{"formula": "α-cristobalite SiO2(101) surface with 4.9 single silanol groups per nm²", "case": "band of the bend of OH bonded to Hf (the higher in wavenumber of 2 such; one mode per cell) at the reacting site after the step O-Hf(NEtMe)(OH)2* + H2O → O-Hf(OH)3* + HNEtMe (earlier: Hf(NEtMe)4 binds at O-H and loses NEtMe as HNEtMe, then H2O replaces the grafted group's NEtMe with OH, releasing HNEtMe (twice)), lateral cell size 1.6 nm²", "xc": "r2SCAN+rVV10", "remark": "not checked against measurements; the product may have lower forms; less sure, as it couples to atoms that were held", "IR intensity per cell with the field normal to the surface [km/mol]": 16}